According to BEEF-vdW on rescaled rev-vdW-DF2 geometries, interstitial F in the subsurface of Al/Co-terminated CoAl(110) (weakest-bound F at 4.4 atoms/nm² (3/cell), most stable subsurface site at depth ≤ 2.15 Å, others still adsorbed) (remark: the same calculation in rev-vdW-DF2 missed its lab check on pure metals) has an energy with respect to surface-adsorbed F of 4.49 eV.
According to rev-vdW-DF2, subsurface F interstitial at the Si-terminated PtSi(011) surface (axis convention b < a < c, 10.1 F atoms per nm² (8 per cell), most weakly bound atom in the most stable site within the top 2.37 Å below the surface, other atoms of the layer left on the surface) (remark: this method missed its lab check on pure metals; the layer reconstructs the surface, and other reconstructions may be lower; metastable, as a structure with a displaced host atom lies lower; reference state: metastable, as a structure with a displaced host atom lies lower) has an energy with respect to surface-adsorbed F of 2.92 eV.
At the r2SCAN+rVV10 on rescaled rev-vdW-DF2 geometries level, interstitial F in the subsurface of Co/Si-terminated CoSi(100) (F in its lowest-energy position at 2.15–4.3 Å depth, 1.3 atoms nm⁻²) (remark: the same calculation in rev-vdW-DF2 missed its lab check on pure metals; the slab may have a lower magnetic state) shows an energy with respect to surface-adsorbed F of 6.15 eV.
According to r2SCAN+rVV10 on rescaled rev-vdW-DF2 geometries, interstitial F in the subsurface of Al/Ni-terminated NiAl(110) (least strongly bound atom of the F adlayer (5.7 nm⁻², 4 per cell), lowest-energy site at a depth of 2.15 to 4.3 Å, other adatoms remaining on the surface) (remark: the same calculation in rev-vdW-DF2 missed its lab check on pure metals; metastable, as a structure with a displaced host atom lies over 1 eV lower) has an energy with respect to surface-adsorbed F of 3.27 eV.